Simulation summary

[LDA] wurtzite ZnO with 8.33% Be on the cation sublattice, (0001) film, -3% epitaxial strain, one Zn44Be4O48 SQS supercell (remark: not checked against measurements): kt² = 3.5 %
[r2SCAN] Be-doped wurtzite GaN with 18.8% cation substitution and compensating N vacancies on 6.25% of N sites, fully relaxed, single Ga39Be9N45 SQS (remark: not checked against measurements): kt² = 1.6 %
[r2SCAN] GaN (wurtzite), Sr content 12.5% and Ge content 12.5% of cation sites, fully relaxed, single Ga36Sr6Ge6N48 SQS (remark: not checked against measurements): kt² = 1.3 %
[LDA] wurtzite Al0.67Sc0.33N carrying Be on the cation sublattice at 2.08% site occupancy and O on the anion sublattice at 2.08% site occupancy, fully relaxed, single Al31Sc16BeN47O SQS (remark: the same calculation in r2SCAN+rVV10 missed its lab check): kt² = 28.0 %
[HSE06] Mg-doped wurtzite ZnO (25% of cations replaced), dopants in full columns along [0001], Zn36Mg12O48 supercell, cell shape and volume relaxed to zero stress (remark: not checked against measurements): kt² = 9.6 %
[r2SCAN] Zn0.67Mg0.33O:S (wurtzite, 4.17% of anion sites substituted), fully relaxed, single Zn32Mg16O46S2 SQS (remark: not checked against measurements): kt² = 11.7 %
[r2SCAN] w-AlN:Y with Y at 8.33% of cation sites, filling adjacent (0001) cation layers successively, Al44Y4N48 supercell, cell shape and volume relaxed to zero stress (remark: the same calculation in r2SCAN+rVV10 missed its lab check): kt² = 7.3 %
[r²SCAN+rVV10] GaN (wurtzite), Ca content 8.33% and Hf content 8.33% of cation sites, (0001) film, -2% epitaxial strain, one Ga40Ca4Hf4N48 SQS supercell (remark: not checked against measurements): kt² = 1.5 %
[LDA] wurtzite GaN, stress-free (remark: not checked against measurements): kt² = 1.7 %
[r²SCAN+rVV10] wurtzite AlN with Sc on 50% of the cation sites, with the dopants filling whole columns along c, stress-free, Al24Sc24N48 cell (remark: this method missed its lab check; functionals disagree widely): kt² = 39.0 %
[r²SCAN+rVV10] wurtzite Ga0.75Sc0.25N with In on 12.5% of the cation sites, stress-free, one quasi-random Ga30Sc12In6N48 cell (remark: not checked against measurements): kt² = 7.6 %
[r2SCAN] wurtzite GaN with 16.7% La on the cation sublattice, fully relaxed, single Ga40La8N48 SQS (remark: not checked against measurements): kt² = 1.9 %
[PBEsol] wurtzite AlN with 16.7% Y on the cation sublattice, (0001) film, +1% epitaxial strain, one Al40Y8N48 SQS supercell (remark: the same calculation in r2SCAN+rVV10 missed its lab check): kt² = 14.0 %
[r²SCAN+rVV10] AlN (wurtzite), Mg content 16.7% and Hf content 16.7% of cation sites, (0001) film, +1% epitaxial strain, one Al32Mg8Hf8N48 SQS supercell (remark: this method missed its lab check): kt² = 24.4 %
[PBEsol] wurtzite ZnO with 25% Ca on the cation sublattice, (0001) film, -3% epitaxial strain, one Zn36Ca12O48 SQS supercell (remark: not checked against measurements): kt² = 6.7 %
[LDA] ZnO (wurtzite), Li content 16.7% and Sc content 16.7% of cation sites, fully relaxed, single Zn32Li8Sc8O48 SQS (remark: not checked against measurements): kt² = 23.5 %